First-principles data

Q: What does r2SCAN give for Ru2TaMg (P4/mmm)?
A: The colour CIELAB (L*) is 77, the colour CIELAB (a*) is -1, the colour CIELAB (b*) is -3 and the colour CIELAB (C*) is 3.

Task: estimate the r2SCAN shifted to the HSE06 gap result for MoCa2N3 (P-1).
Answer: refractive index at long wavelengths 2.56, electronic permittivity 6.54, refractive index at 589 nm 2.87, birefringence at long wavelengths 0.290, birefringence at 589 nm 0.292 and onset of direct absorption at 1 per μm 2.04 eV

Task: estimate the r2SCAN+rVV10 result for C32H16CuF12N8Sb2 (P-1).
Answer: field gradient Vzz (Cu) -4.93 ×10²¹ V/m², field gradient's asymmetry (Cu) 0.01, quadrupole coupling size (Cu) 26.2 MHz, highest NQR line (Cu) 13.1 MHz, field gradient Vzz (Sb) -0.99 ×10²¹ V/m² and field gradient's asymmetry (Sb) 0.88

Q: What does r2SCAN+rVV10 give for AlAsS3 (C2/m) (remark: elastically unstable)?
A: The elastic constant (C11) is 24.8 GPa, the elastic constant (C12) is 12.0 GPa, the elastic constant (C13) is 12.7 GPa, the elastic constant (C22) is 137 GPa, the elastic constant (C23) is 12.9 GPa and the elastic constant (C33) is 39.7 GPa.

Q: What does r2SCAN give for ZnRh2 (Cm)?
A: The theoretical band gap is 0.00 eV.

Q: What does r2SCAN give for ScZr2Ir (Immm)?
A: The states at Fermi level with spin-orbit coupling is 0.77 per eV per atom and the cohesive energy with spin-orbit coupling is 5.93 eV/atom.

Task: estimate the r2SCAN result for Bi5Al2O12 (C2/m).
Answer: plasma frequency 0.93 eV, rms Fermi velocity 1.19 ×10⁵ m/s, resistivity times mean free path 74.9 ×10⁻¹⁶ Ω m², lowest plasma frequency 0.61 eV, highest plasma frequency 1.24 eV and resistivity times mean free path along best axis 44.8 ×10⁻¹⁶ Ω m²

Q: What does r2SCAN give for CoNiZn2 (I4/mmm)?
A: The volume is 11.9 Å³ per atom.

Task: estimate the r2SCAN result for Zr2Ru5B2P (P4/mbm).
Answer: interband ε2 (3 eV) 23 and interband ε2 (5 eV) 14

Task: estimate the r2SCAN result for Ni3Ca2Si5 (Ibam).
Answer: mean Bader charge (Ca) 1.35 e, mean Bader charge (Ni) -0.73 e and mean Bader charge (Si) -0.10 e

Q: What does HSE06 give for Np3YLi4S8 (R-3m)?
A: The theoretical band gap is 1.00 eV.

Q: What does r2SCAN give for K2Tl2OsO6 (C2/m)?
A: The electron density of states mass is 2.7 m_e, the effective density of conduction states at 300 K is 1.1e+20 per cm³, the distance to the next conduction band is 0.26 eV, the hole mass is 0.33 m_e, the hole density of states mass is 0.52 m_e and the effective density of valence states at 300 K is 9.5e+18 per cm³.

Task: estimate the r2SCAN result for AgCrY2C (P4/mmm).
Answer: reflectance (450 nm) 42 %, reflectance (550 nm) 39 %, reflectance (633 nm) 41 % and reflectance (650 nm) 42 %

Q: What does r2SCAN give for Ca2LaAl6 (P6/mmm)?
A: The electrons per atom (filled shells, La 5d) is 2.5, the band centre from the Fermi level (filled shells, La 5d) is -1.95 eV, the electrons per atom (filled shells, La 4f) is 0.1, the band centre from the Fermi level (filled shells, La 4f) is -1.54 eV, the electrons per atom (filled shells, Al 3p) is 2.4 and the band centre from the Fermi level (filled shells, Al 3p) is -2.37 eV.

Task: estimate the r2SCAN+rVV10 result for PuTh2Sr3As6 (C2/m).
Answer: distance to the next valence band of its spin 0.08 eV

Q: What does r2SCAN+U give for Ba2YCu2CoO7 (Pmmm)?
A: The elastic constant (C11) is 250 GPa, the elastic constant (C12) is 122 GPa, the elastic constant (C13) is 62.4 GPa, the elastic constant (C22) is 277 GPa, the elastic constant (C23) is 65.6 GPa and the elastic constant (C33) is 140 GPa.